First-principles data

crystal, method, remark, result
rhombohedral NdAlO3 (10-14) with a tetragonal Hf3Ge (110) overlayer, r²SCAN+rVV10, this method failed a lab check: work of separation, work of separation 2.33 J/m^2
CoGa deposited on ZnO (000-1), r²SCAN with HSE06 band edges, this method failed its lab check, electron injection barrier 0.23 eV; hole injection barrier 2.27 eV
"crystalline TaC/a-HfO2 interface, with 4.5 interfacial O atoms per nm²", r²SCAN, a learned potential made the glass, work function Φ of the detached electrode 6.834 eV
R-3m KLaO2(10-14) on P21 HfZrO4(001) [ferroelectric hafnia (100)], r²SCAN+rVV10 with HSE06 band edges, -, band offset VBM(KLaO2) − VBM(HfZrO4) 1.11 eV; band offset CBM(KLaO2) − CBM(HfZrO4) 0.52 eV
I4/mcm W2B(001) on F-43m GaAs(100), r²SCAN+rVV10, -, shortest distance across the interface 2.54 Å; dipole potential step across the interface -0.65 eV
"CaZrO3/SrHfO3 heterostructure, pseudomorphic on Sr0.5Ca0.5Zr0.75Sn0.25O3(001)", a dielectric-dependent hybrid + spin-orbit coupling, -, band offset VBM(CaZrO3) − VBM(SrHfO3) 0.022 eV; computed energy gap of CaZrO3 6.104 eV; computed energy gap of SrHfO3 6.389 eV
tetragonal TiAl (101)/cubic BeS (110) contact, r²SCAN+rVV10 with HSE06 band edges, this method failed a lab check: a barrier's change between two metals on one substrate, electron injection barrier 1.08 eV; hole injection barrier 3.00 eV
bilayer with Mo0.5W0.5Se2 on top of GaS, r²SCAN+rVV10, -, areal binding energy 14.80 meV/Å^2; vdW gap width 3.526 Å; interlayer dipole step 0.028 eV